DFT results

| Crystal | Symmetry | Case | Functional | Remark | Average mass-only phonon-defect scattering rate at 0.5 THz [ns⁻¹] | Average mass-only phonon-defect scattering rate at 1 THz [ns⁻¹] | Average mass-only phonon-defect scattering rate at 1.5 THz [ns⁻¹] | Average mass-only phonon-defect scattering rate at 2 THz [ns⁻¹] | Average mass-only phonon-defect scattering rate at 3 THz [ns⁻¹] | Average mass-only phonon-defect scattering rate at 4 THz [ns⁻¹] |
|---|---|---|---|---|---|---|---|---|---|---|
| ZnInGaO4 | R3m | Gd on Ga's site, ordered model, neutral, 1e20 defects/cm³ | HSE06 (partly with r2SCAN force constants) + T-matrix and Boltzmann transport | the same calculation in r2SCAN missed its lab check; the real, disordered material conducts heat much less well | 0.0090 | 0.16 | 1.0 | 3.3 | 6.8 | 41 |